DFT results

| formula | symmetry | system | functional | remark | result |
|---|---|---|---|---|---|
| Ba₂Pt₃PdZn₄ intermetallic | P4̄m2 | neutral zinc vacancy (V_Zn) (site 3 of 3), 30-atom supercell | HSE12s | - | DOS within ~0.4 eV of EF 0.253 states/eV per atom |
| FeCo2B | Pnma | - | DFT-HSE06 | - | DOS within ~0.4 eV of EF 0.305 states/eV per atom; spin polarization P close to the Fermi level -31.03 %; max. atomic spin moment ms 3.110 μ_B |
| Yb2CN2O2 | P-3m1 | B substituting for C, 1 in 4 | DFT-r2SCAN | doubtful | DOS within ~0.4 eV of EF 2.641 states/eV per atom |
| strontium ruthenium zinc oxide (Sr₂RuZnO₆) | I4/m | - | DFT-HSE06 | - | DOS within ~0.4 eV of EF 0.051 states/eV per atom; spin polarization P close to the Fermi level 80.20 %; max. atomic spin moment ms 1.198 μ_B |
| Nb3In | P4/mmm | neutral Nb-on-In antisite, 32-atom cell | DFT-HSE06 | - | DOS within ~0.4 eV of EF 0.546 states/eV per atom |
| scandium iron phosphide (ScFe₄P₂) | P4₂/mnm | platinum replacing iron (Pt_Fe), sublattice concentration 1/16 | HSEsol | - | DOS within ~0.4 eV of EF 0.280 states/eV per atom; spin polarization P close to the Fermi level -43.72 %; net spin magnetisation per cell 40.92 μ_B; max. atomic spin moment ms 3.034 μ_B |
| La4SbAs2Te | P2/m | neutral Te vacancy, 32-atom cell | HSE12 | - | DOS within ~0.4 eV of EF 0.310 states/eV per atom |
| WNi12Zn3 | P4/mmm | Co substituting for Ni (site 4 of 5), 8.33% Co | DFT-r2SCAN | - | DOS within ~0.4 eV of EF 0.728 states/eV per atom; spin polarization P close to the Fermi level -52.33 %; net spin magnetisation per cell 4.033 μ_B; max. atomic spin moment ms 1.115 μ_B |
| strontium gold fluoride (SrAuF₄) | I4/mcm | selenium replacing fluorine (Se_F), sublattice concentration 1/16 | DFT-r2SCAN | - | DOS within ~0.4 eV of EF 0.362 states/eV per atom |
| Ti₂TaMoAl₈ intermetallic | Pmm2 | zinc replacing aluminum (Zn_Al) (site 3 of 8), sublattice concentration 1/16 | DFT (LDA) | - | DOS within ~0.4 eV of EF 0.527 states/eV per atom |
| europium cadmium antimonide (EuCd₂Sb₂) | P3̄m1 | neutral cadmium self-interstitial (Cdᵢ), 30-atom supercell | SOGGA | - | DOS within ~0.4 eV of EF 0.994 states/eV per atom; spin polarization P close to the Fermi level 85.00 %; net spin magnetisation per cell 42.15 μ_B; max. atomic spin moment ms 6.615 μ_B |
| PdCu5Zn6 | C2/m | Au substituting for Zn (next to 6 Cu, 2 Pd and 4 Zn), 1 in 18 | DFT-r2SCAN | - | DOS within ~0.4 eV of EF 0.255 states/eV per atom |